DFT results

Task: estimate the r²SCAN result for a B substitutional on Ga neighboring a B substitutional on Ga in gallium mononitride (charge +1, C1 symmetry, local vibrational mode: the 9th highest of 13 found about its light atoms, in a phonon gap) (remark: its lab check passed, but had no case like this; further local modes may be missing).
Answer: harmonic vibrational wavenumber 442 cm^-1 and harmonic wavenumber ω for the doubly ¹⁰B-substituted defect (¹¹B₂ → ¹⁰B₂) 446 cm^-1

Q: What does HSE06 ΔSCF on r2SCAN+rVV10 geometries give for a Nb atom (bonded to 5 Cl, and to 3 O of the surface) of intact adsorbed NbCl5 on bare (0001) surface of α-Al₂O₃ (surface coverage 0.73 nm⁻²) (remark: not checked against measurements; at best metastable, as a reacted form is lower; less sure, as electrons probably drifted into a level that the hole pulls down; less sure for a transition metal in a compound)?
A: The ΔEB(Nb 3d5/2) relative to Nb bound to 5 Cl in NbCl₅(g) is -1.52 eV.